When W replacing Ga (W_Ga) in ordered Ga0.875Al0.125As (space group F-43m) (atomically ordered alloy, substitution at the 4a Wyckoff site, 4 neighbouring As atoms, average site–As distance 2.46 Å) is calculated with HSE06 (remark: spin-orbit coupling matters here, and is left out; less sure for a partly filled d or f shell; a charge may not be stable), the transition level above valence band (0/-1) is 1.43 eV and the transition level below conduction band (0/-1) is 0.05 eV.

When Au on Si's site next to interstitial vanadium (V, which isn't a vacancy) in diamond cubic Si (space group Fd-3m) (in its lowest form at each charge) is calculated with DD-r2SCAN (remark: the spin is unsure), the transition level above valence band (0/-1) is 0.72 eV, the pressure coefficient of the transition level's height above the valence band (0/-1) is -3 meV/GPa and the pressure coefficient of the transition level's depth below the conduction band (0/-1) is -14 meV/GPa.